[r2SCAN meta-GGA] Co3Rh2Ir4 (C2/m): states at the Fermi level per eV per atom of its element (Co 3d) = 1.09, states at the Fermi level per eV per atom of its element (Rh 4d) = 0.91, states at the Fermi level per eV per atom of its element (Ir 5d) = 0.77
[r2SCAN meta-GGA] langasite-type BTGS: field gradient Vzz (Si) = -2.35 ×10²¹ V/m², field gradient's asymmetry (Si) = 0.00
[r2SCAN+rVV10] ordered K0.2Na0.8I (Immm): energy above hull = 13 meV/atom, cohesive energy = 2.78 eV/atom, density = 3.65 g/cm³, formation energy with spin-orbit coupling = -1.489 eV/atom
[r2SCAN+U] K2Mn(SeO4)2·2H2O (P-1): gap slope with pressure = -14.8 meV/GPa, calculated gap slope with log volume = 0.42 eV, calculated least direct gap slope with log volume = 0.37 eV, log moment slope with log volume = 0.01, hydrostatic bulk modulus = 28.5 GPa
[r2SCAN meta-GGA] CeCo2Ge2 (I4/mmm): nearest neighbours (Co–Ge) = 2.34 Å, nearest neighbours (Ce–Co) = 3.18 Å
[r2SCAN meta-GGA] TaIr2 (Cmmm): electrons per atom (filled shells, Ta 5d) = 3.9, band centre from the Fermi level (filled shells, Ta 5d) = -3.88 eV, electrons per atom (filled shells, Ir 5d) = 7.9, band centre from the Fermi level (filled shells, Ir 5d) = -3.87 eV
[r2SCAN+U shifted to the HSE06 gap] Ba3MgW2O9 (C2): refractive index at 589 nm (along b) = 1.70, refractive index at 589 nm (at 38° from c) = 1.72, refractive index at 589 nm (at 37° from a) = 2.42
[r2SCAN+rVV10] C5H3Br2Cl2HgN (P21/c): electrons per atom (filled shells, H 1s) = 0.7, band centre from the valence band top (filled shells, H 1s) = -6.00 eV, electrons per atom (filled shells, Br 4p) = 5.5, band centre from the valence band top (filled shells, Br 4p) = -1.26 eV, electrons per atom (filled shells, Cl 3p) = 5.0, band centre from the valence band top (filled shells, Cl 3p) = -2.98 eV
[r2SCAN+rVV10] FrAgZrSe3 (Cmcm): field gradient Vzz (Fr) = 20.6 ×10²¹ V/m², field gradient's asymmetry (Fr) = 0.48, field gradient Vzz (Ag) = -1.88 ×10²¹ V/m², field gradient's asymmetry (Ag) = 0.28, field gradient Vzz (Zr) = 4.20 ×10²¹ V/m², field gradient's asymmetry (Zr) = 0.30
[GW (G0W0@r2SCAN)] hocartite (Ag2FeSnS4): calculated least direct gap = 0.84 eV, calculated band gap with spin-orbit coupling = 0.59 eV, quasiparticle weight at valence top = 0.61, quasiparticle weight at conduction bottom = 0.73
[r2SCAN shifted to the HSE06 gap] GdBiF6 (Amm2): onset of direct absorption at 1 per μm = 6.56 eV, calculated onset above band gap = 0.19 eV, onset of direct absorption at 10 per μm = 7.03 eV, direct absorption at 589 nm = 0.00 per μm, efficiency of an ideal solar cell 0.5 μm thick by direct absorption = 0.0 %
[r2SCAN meta-GGA] Sr3IrGa (Pmmn): electrons per atom (filled shells, Ir 5d) = 8.7, band centre from the Fermi level (filled shells, Ir 5d) = -2.00 eV, electrons per atom (filled shells, Ga 4s) = 1.6, band centre from the Fermi level (filled shells, Ga 4s) = -6.11 eV, electrons per atom (filled shells, Ga 4p) = 2.9, band centre from the Fermi level (filled shells, Ga 4p) = -1.66 eV